Simulation summary

DFT-PBEsol run on cubic YKFr₂Br₆ [Fm-3m] (remark: without LO-TO splitting) finished: highest-frequency Γ mode without LO–TO splitting = 202 1/cm
revTPSS run on monoclinic ordered Sn₀.₄Si₀.₁Ge₀.₅ [Cm], neutral silicon antisite on the tin site (Si_Sn) (site 2 of 4), 30-atom cell, from the pure elements (remark: doubtful: it includes the strain energy of another functional's geometry) finished: E_form = 0.12 eV
SOGGA11 run on monoclinic Al₂Ga₄P₃As₃ [Pm], neutral phosphorus interstitial (Pᵢ), 24-atom cell, from the pure elements (remark: doubtful: it includes the strain energy of another functional's geometry) finished: E_form = 2.91 eV
DFT-PBEsol run on Ag₂RhSr₄, (110) film, about 13 Å thick (on the ordered crystal's own axes) finished: lattice parameter a = 6.462 angstrom, cell parameter along the b axis = 8.172 angstrom, mean nearest-neighbour distance = 2.881 angstrom, thickness between the outermost atoms = 12.00 angstrom